Computed values

compound, space group, system, lab value, theory, remark, result
one C atom on free-standing graphene with an N-substituted divacancy (4 rim atoms replaced), -, -, -, RPBE-D3(0) on r2SCAN+rVV10 geometries, "r2SCAN+rVV10 missed the one such barrier measured; only between two bound sites, not for getting free; leaving the opening costs more; changing places with one of the sheet's atoms may be far easier; partly strain, at r2SCAN+rVV10's lattice constant", activation energy for crossing the sheet from the site where it lands 0.14 eV
surface-hydroxylated anatase TiO2(001) (4.7 OH_t/nm²), -, "O atom (in C6H18N3O3Ti; bonded to 2 O) of the adsorbed product of the step O-Ti(NMe2)3* + O3 → O-Ti(NMe2)2(NMeCH2-OOOH)* (earlier: Ti(NMe2)4 binds at O-H and loses NMe2 as HNMe2), areal coverage of 0.78 per square nanometer", -, r2SCAN ΔSCF on r2SCAN+rVV10 geometries, "its lab check passed, but had no case like this; the real surface's full reconstruction is left out; the product may have lower forms; less sure, as electrons probably drifted into a level that the hole pulls down", "EB(O 1s) (adsorbate-free surface E_vac = 0, calibrated to one experimental line) 540.11 eV; O 1s relative binding energy (substrate line set to zero) 4.46 eV; relaxation contribution to the O 1s chemical shift with respect to the substrate peak 1.25 eV"
"thermal ALD of TiSi2 on Si/Ti-terminated C54-TiSi2(131) (axes a < b < c) from Ti(N(CH3)2)2Cl2, then SiH3Cl", -, "doses: 10 Pa for 2 s then 100 Pa for 10 s, with 5 s purges", -, a mean-field microkinetic model on r2SCAN+rVV10//rev-vdW-DF2 (worse than guessing on published processes), "this model missed its lab check; growth from the precursor alone may be false; the model has no sink for the precursor's carbon, so any that stays limits growth; saturation is unsure, as dense layers rebuild the surface; no growth of TiSi2, with solid SiC favoured; that may be false, as this functional puts deposition too far uphill; not yet steady", net growth per cycle of silicon at a deposition temperature of 400 °C 0.049 atoms/nm²; net growth per cycle of titanium at a deposition temperature of 400 °C 0.025 atoms/nm²
rhenium, No. 194, "suspended (10-11)-oriented film, 1.9 nm in thickness,, 18-atomic-layer slab, both surfaces Re-terminated and cut 0.35 Å above the next layer, T = 300 K, transport along [1-210], projected onto atomic spheres", -, DFT-r2SCAN, -, "ballistic conductance projected onto layer 1 from the top, normalized to the total 8.3 %; ballistic conductance projected onto layer 2 from the top, normalized to the total 9.8 %; ballistic conductance projected onto layer 3 from the top, normalized to the total 4.3 %; ballistic conductance projected onto layer 4 from the top, normalized to the total 4.3 %; ballistic conductance projected onto layer 5 from the top, normalized to the total 4.3 %; ballistic conductance projected onto layer 6 from the top, normalized to the total 5.0 %"
amorphous InGaZnO_x (In/Ga/Zn molar ratio 2/1/2), -, "Zn atom (bonded to 4 O; 3.90 Å from the defect) at an O vacancy (charge 0; the missing O was bonded to 2 In and 1 Zn; nearest metals In at 1.9 Å, Zn at 2.3 Å, Zn at 2.6 Å, In at 2.7 Å and Zn at 3.2 Å)", -, HSE06 on r2SCAN geometries, such values missed their lab check; a learned potential made the glass; it may ionize in a larger cell, QCC C_Q for Zn-67 27.9 MHz
a single S adatom on Ir(100), -, -, -, r2SCAN+rVV10, -, "d_min(adatom–Ir) at the lowest-energy adsorption site 2.39 Å; zad − z_top(clean) at the lowest-energy site 1.45 Å; q_Bader at the most stable adsorption site -0.33 e; adatom local spin magnetic moment, magnitude, by Hirshfeld analysis at the energetically most favourable site 0.00 μ_B"
amorphous In-Ga-Zn oxide (In:Ga:Zn = 2:3:1), -, "O atom (bonded to 1 In and 2 Ga; 3.01 Å from the defect) at an O vacancy (charge +2; the missing O was bonded to 1 In, 1 Ga and 1 Zn; nearest metals Zn at 2.3 Å, In at 2.4 Å, Ga at 2.6 Å, In at 3.0 Å and In at 3.2 Å)", -, DFT-r2SCAN, "not checked against measurements; a learned potential made the glass; includes a lasting rearrangement of the glass; without the cell's charged background, about 0.2 eV higher per unit of positive charge; with the core hole its sign may differ", initial-state chemical shift of the O 1s binding energy from its mean in the defect-free film 0.11 eV; initial-state ΔBE(O 1s) vs. the same atom without the defect -0.06 eV
h-boron nitride, No. 194, "C_B–Al_B pair, at the measured lattice, charge -1, atom: N with 1 C at 1.31 Å, 1 B at 1.46 Å and 1 Al at 1.87 Å, 1.3 Å from the defect", -, PBEsol ΔSCF on r2SCAN geometries, such values missed their lab check, N 1s binding energy shift with respect to the pristine bulk -0.76 eV
bilayer of GaSe-type GaInSe2 (Se-Ga-In-Se from the bottom) in AbbA CaaC stacking, -, "sites labeled bottom to top, uppercase for anions and lowercase for cations", -, DFT (LDA), not checked against measurements, valence band maximum with respect to the top-surface vacuum level -5.926 eV; vacuum-aligned CBM (top-side vacuum reference) -4.880 eV
"tellurium-doped diamond (Fd-3m, 3.12% of C sites substituted, 5.5×10²¹ cm⁻³)", -, "periodic doping, neutral charge state, lattice vectors held at pristine r2SCAN values, 3m symmetry at the dopant, SOC off", -, DFT-r2SCAN, "not checked against measurements; another form is close in energy, and other methods may prefer it; its carriers are neither clearly free nor bound; the conduction band edge is ill-defined", ΔE of the lowest split CBM level (doped minus undoped) -0.838 eV; spectral weight of the lowest level of the split conduction band edge 69 %; conduction band edge shift ΔEc on doping (second-lowest split level) 0.192 eV; unfolded spectral weight of the second-lowest component of the split conduction band minimum 20 %
AlN(10-10) fully covered with Al–NH2 and N–H groups (one adsorbate per top-layer Al or N), -, "gain peak (mostly the antisymmetric deformation of CH3 bonded to C) in the infrared difference spectrum (after less before, reacting groups only, field normal to the surface, 20 cm-1 line width) of the step N-H* + Hf(NEtMe)4 → N-Hf(NEtMe)3* + HNEtMe, in-plane cell area of 0.9 nm²", -, r2SCAN+rVV10, not checked against measurements; noisy force constants; the product may have lower forms, infrared intensity per cell of a single line as high as the gain peak 3.6 km/mol
platinum, No. 225, "(132)-oriented surface, stepped surface with (111) terraces, unreconstructed", Pt (Fm-3m): mean surface energy 2.28 J/m² (solid at melting point), LDA on rescaled PBEsol geometries, not checked against measurements, γ_surf 2.38 J/m2
"Al vacancy near the Si3N4/Al0.25Ga0.75N interface, polar faces of Al0.25Ga0.75N", -, "depth 1.4 Å in Al0.25Ga0.75N, interface 2 = N-polar (000-1) Al0.25Ga0.75N meeting Si3N4, 4 N nearest neighbours", -, DFT-HSE06, one site in one model; a metastable level; includes a wider rearrangement of the stack; a broken-symmetry spin state; this method missed its lab check, "ε(+1/0) − E_VBM, Al0.25Ga0.75N 2.09 eV; depth of the (+1/0) level below the Al0.25Ga0.75N conduction band minimum 1.63 eV; (+1/0) charge transition level above the VBM of amorphous Si3N4 1.62 eV; trap depth below the conduction band of amorphous Si3N4, +1/0 transition 2.83 eV; ε(0/-1) − E_VBM, Al0.25Ga0.75N 1.87 eV; depth of the (0/-1) level below the Al0.25Ga0.75N conduction band minimum 1.85 eV"
β-Si3N4(0001) with 6.0 NH2 and 6.0 NH per nm², -, "band of the antisymmetric N-H stretch of weakly hydrogen-bonded NH2 bonded to Si (one mode per cell) at the reacting site after the step N-H* + Hf(NEtMe)4 → N-Hf(NEtMe)3* + HNEtMe, 1.5 nm² cell", -, DFT-PBEsol, "not checked against measurements; the product may have lower forms; rough, from few k-points", IR band intensity per simulation cell (sum over both field directions parallel to the surface) 27 km/mol
intermediate of the gas-phase ligand exchange Hf(N(CH3)2)3Cp + AlCl3 → Hf(N(CH3)2)2CpCl + Al(N(CH3)2)Cl2, -, "S = 0, old bonds retained and new bonds formed, not on the reaction path", -, r2SCAN-D4//ωB97X-D3(BJ), not checked against measurements, enthalpy change from the free reactants at 298 K -183.0 kJ/mol
the reaction N2H4* → NH2NH* + H* on Mo(321) precovered with 7.2 Cl per nm², -, 1.11 nm² cell, -, r2SCAN+rVV10//rev-vdW-DF2, not checked against measurements, "surface reaction energy ΔE, each adsorbate in its own cell -0.63 eV"